the fcc Ag (111)/4H-CdBr₂ (0001) [4H polytype] interface, fit 2 was studied in r²SCAN+rVV10, where its d_min (film–substrate) equals 3.08 angstrom and its dipole-induced potential shift at the interface equals 0.368 eV.